Within HISS, CsFeGaF<sub>6</sub> (P312) is found to have a computed bandgap energy of 4.91 eV. A neutral manganese-on-cobalt antisite defect in CrMn<sub>2</sub>Co (P4/mmm) (32-atom supercell, elemental reference states) was studied in r2SCAN (remark: doubtful), where its formation enthalpy equals 1.02 eV. Al<sub>4</sub>N<sub>2</sub>PAs (P3m1) was studied in rev-vdW-DF2, where its D(E) averaged from about 0.4 eV below to about 0.4 eV above E<sub>F</sub> equals 0.048 states/eV per atom. Within r2SCAN, Ca<sub>3</sub>GaO (Pm-3m) is found to have a lattice constant a of 4.774 Å.